Computed values

Q: What does BEEF-vdW on rescaled rev-vdW-DF2 geometries give for substitutional O at the W site 5.1 Å below the Si-terminated (112) surface of tetragonal WSi$_{2}$ (O does not stay on-site when relaxed) (remark: the same calculation in rev-vdW-DF2 missed its lab check on pure metals)?
A: The incorporation energy of O in place of W (vs. gaseous H$_{2}$O less H$_{2}$ for O, crystalline W for the removed atom) is 3.50 eV.

Task: estimate the BEEF-vdW on rescaled rev-vdW-DF2 geometries result for Ge in place of one Si atom 4.2 Å below the Si-terminated MnP-type RhSi(011) surface (axes b < a < c) (remark: the same calculation in rev-vdW-DF2 missed its lab check on pure metals).
Answer: substitution energy of Ge for Si relative to bulk Ge and bulk Si 0.66 eV

Q: What does BEEF-vdW on rescaled rev-vdW-DF2 geometries give for Cu in place of one Si atom 4.4 Å below the Co/Si-terminated CoSi(100) surface (remark: the same calculation in rev-vdW-DF2 missed its lab check on pure metals; the clean slab may be magnetic)?
A: The substitution energy of Cu for Si relative to bulk Cu and bulk Si is 1.68 eV.

Task: estimate the RPBE on rescaled rev-vdW-DF2 geometries result for the Ir_Cu defect 4.1 Å below the Cu(111) surface (remark: the same calculation in rev-vdW-DF2 missed its lab check on pure metals).
Answer: substitution energy of Ir for Cu relative to bulk Ir and bulk Cu 0.18 eV

Task: estimate the RPBE on rescaled rev-vdW-DF2 geometries result for Ta_Nb in NbSi$_{2}$(10$\bar{1}$2) (Si-terminated, site depth 1.2 Å) (remark: the same calculation in rev-vdW-DF2 missed its lab check on pure metals).
Answer: substitution energy of Ta for Nb relative to bulk Ta and bulk Nb 0.25 eV and ΔE$_{seg}$ (this site minus the equivalent site at 4.1 Å depth) 0.03 eV

Q: What does BEEF-vdW on rescaled rev-vdW-DF2 geometries give for phosphorus incorporated at one Al lattice site 1.1 Å beneath the Al$_{3}$Ta(110) surface (Al-terminated) (remark: the same calculation in rev-vdW-DF2 missed its lab check on pure metals)?
A: The energy change on replacing one aluminum atom with phosphorus drawn from gaseous PH$_{3}$ less 3/2 H$_{2}$, the removed atom going to solid aluminum is 0.28 eV and the ΔE$_{seg}$ (this site minus the equivalent site at 4.0 Å depth) is -0.10 eV.

Task: estimate the rev-vdW-DF2 result for Hf in place of one Co atom 3.8 Å below the Si-terminated CoSi2(111) surface (Hf relaxes off the site) (remark: this method missed its lab check on pure metals; the thin clean slab is slightly more stable with its upper planes slid; a host atom moved far off its site).
Answer: ΔE for host + Hf(s) → host with Hf replacing one Co + Co(s, ferromagnetic) 2.04 eV

Q: What does rev-vdW-DF2 give for O in place of one Si atom 0.3 Å below the Si-terminated C49-TiSi2(021) surface (axes a < c < b, O relaxes off the site) (remark: this method missed its lab check on pure metals; the real surface would probably be partly covered by its own adatoms)?
A: The incorporation energy of O in place of Si (vs. gaseous H$_{2}$O less H$_{2}$ for O, crystalline Si for the removed atom) is -0.82 eV and the ΔE$_{seg}$ (this site minus the equivalent site at 5.1 Å depth) is -2.77 eV.

Task: estimate the r2SCAN+rVV10 on rescaled rev-vdW-DF2 geometries result for substitutional F at a top-layer Si site of Ni/Si-terminated NiSi(111) (lattice constants ordered b < a < c, fluorine displaced from the site upon relaxation) (remark: the same calculation in rev-vdW-DF2 missed its lab check on pure metals; metastable, as the impurity lies lower away from the site).
Answer: formation energy of substitutional F on the Si site relative to HF(g) − 1/2 H$_{2}$(g) and Si(s) -0.01 eV and ΔE$_{seg}$ (this site minus the equivalent site at 4.9 Å depth) -2.66 eV

Q: What does RPBE on rescaled rev-vdW-DF2 geometries give for the As_Ni substitutional defect 3.8 Å beneath the Ni-terminated (100) surface of δ-Ni$_{2}$Si (lattice constants ordered b < a < c, arsenic displaced from the site upon relaxation) (remark: the same calculation in rev-vdW-DF2 missed its lab check on pure metals; the clean slab may be magnetic; a host atom moved far off its site)?
A: The As-for-Ni substitutional energy with μ(As) = E(AsH$_{3}$, gas) − (3/2)E(H$_{2}$, gas) and μ(Ni) = E(FM bulk Ni) per atom is 1.53 eV.

Task: estimate the PBEsol on r2SCAN geometries result for Li on Ta's site in amorphous TaN (mean over sites) (remark: not checked against measurements; a learned potential made the glass).
Answer: site-substitution energy against elemental bulk Li and Ta 0.51 eV

Task: estimate the BEEF-vdW on rescaled rev-vdW-DF2 geometries result for Sn_Al in γ-TiAl(110) (Al termination, depth 2.7 Å) (planes indexed using the cell with four atoms) (remark: the same calculation in rev-vdW-DF2 missed its lab check on pure metals).
Answer: substitutional defect formation energy with chemical potentials from solid α-Sn and solid Al 0.45 eV and ΔE$_{seg}$ (this site minus the equivalent site at 5.5 Å depth) 0.00 eV